Task: estimate the ωB97M-V//r²SCAN+rVV10 result for the reaction O-SiMe2(NMe2)* + H2O → O-SiMe2(OH)* + HNMe2 (co-reactant's ligand exchange; following O-H* + SiMe2(NMe2)2 → O-SiMe2(NMe2)* + HNMe2; the grafted Si is bonded to one O of the surface) on amorphous SiO$_{2}$ surface bearing 4.1 OH groups per nm² (surface supercell of 1.45 nm²) (remark: not checked against measurements; one patch of a glass that a learned potential made).
Answer: adsorption energy of the reactant before it reacts (negative values mean binding) -0.53 eV, reaction energy from separated reactants to separated products -0.43 eV, reaction energy ΔE, separated reactants → adsorbed products (before desorption) -0.80 eV and desorption energy of the gas-phase product 0.37 eV

Q: What does rev-vdW-DF2//r²SCAN+rVV10 give for the reaction Si2H6(g) → Si2H5* + H* (dissociative adsorption; Si2H5 goes to the Ge atom and H to the Si atom) at neighbouring atoms of two dimers in one row (bare Si and bare Ge) on clean Si(001)-(2×1) surface (surface supercell of 2.36 nm²) (remark: not checked against measurements)?
A: The adsorption energy of the reactant before it reacts (negative values mean binding) is -0.58 eV.

Q: What does HSE06-D3(BJ)//r²SCAN+rVV10 with a ωB97M-V cluster correction give for the etch step (*Ge)(*GeH)2GeH + HBr(g) → (*Ge)(*GeH)2GeBr + H2(g) (HBr replacing H) on Ge(110), with one H on each top Ge atom (1.36 nm² cell) (remark: not checked against measurements)?
A: The ΔE$_{ads}$ prior to reaction (< 0 when bound) is -0.15 eV, the reaction energy from separated reactants to separated products is -0.88 eV and the energy of the adsorbed products relative to the separated reactants is -0.30 eV.

Q: What does ωB97M-V//r²SCAN+rVV10 with a CCSD(T) cluster correction give for the reaction GeH4(g) + Cl* → H* + GeH3Cl(g) (exchange with a surface group; the two bonds swap partners) at a surface Si atom on Cl-terminated Si(110) (surface supercell of 1.25 nm²) (remark: not checked against measurements; includes the strain of a crowded layer)?
A: The adsorption energy of the reactant before it reacts (negative values mean binding) is -0.20 eV, the reaction energy from separated reactants to separated products is -0.18 eV, the reaction energy ΔE, separated reactants → adsorbed products (before desorption) is -0.49 eV and the desorption energy of the gas-phase product is 0.32 eV.